Computed values

PBEsol+D3(BJ) predicts that monoclinic Al₂In₄NSb₅ (Pm) (remark: doubtful: it includes the strain energy of another functional's geometry) has a formation enthalpy of 0.11 eV atom⁻¹. SOGGA predicts that rhombohedral LaNPZn (R3m) has a formation enthalpy of -0.69 eV atom⁻¹. TM gives tetragonal Cr₂V (I4/mmm) a formation enthalpy of -0.06 eV atom⁻¹. r2SCAN+rVV10 predicts that Sc2HfO5 (Cmcm) (remark: doubtful: it includes the strain energy of another functional's geometry) has a formation enthalpy of -3.88 eV atom⁻¹. MACE-MPA-0 (machine-learned potential) predicts that cubic Ag₆AsO₈Sb (P23) has a formation enthalpy of -0.72 eV atom⁻¹. HSE06 predicts that trigonal O₂SrZn (P3₁21) has a formation enthalpy of -2.14 eV atom⁻¹. OFR2 gives cubic IrNb₆Ni (Pm3̄) a formation enthalpy of -0.27 eV atom⁻¹. HSE06 predicts that InAl2 (I4/mmm) (remark: doubtful: it includes the strain energy of another functional's geometry) has a formation enthalpy of 0.16 eV atom⁻¹. HSE06 predicts that trigonal Al₅As₆In (P3m1) has a formation enthalpy of -0.57 eV atom⁻¹. PET-OMat-S (machine-learned potential) gives Nb6VZn (I4/mmm) a formation enthalpy of 0.07 eV atom⁻¹. PET-MAD-S 1.6 (machine-learned potential) gives hexagonal AlTi₂ (P6̄2m) a formation enthalpy of -0.24 eV atom⁻¹. rSCAN gives ZnIn2SnAs4 (I-42m) (remark: doubtful: it includes the strain energy of another functional's geometry) a formation enthalpy of -0.32 eV atom⁻¹. SevenNet-l3i5 (machine-learned potential) gives Mg2TiO4 (Imma) a formation enthalpy of -2.87 eV atom⁻¹. As measured, Mg2TiO4 (Fd-3m) has a formation enthalpy of -3.2041 eV/atom (298 K). WC predicts that rhombohedral CsF₆Rb₂Sb (R3) (remark: doubtful: it includes the strain energy of another functional's geometry) has a formation enthalpy of -2.59 eV atom⁻¹. LDA predicts that AlSnTe3 (P-31m) has a formation enthalpy of -0.23 eV atom⁻¹. vdW-DF2 predicts that monoclinic PbSSeSn (C2/m) has a formation enthalpy of -0.61 eV atom⁻¹.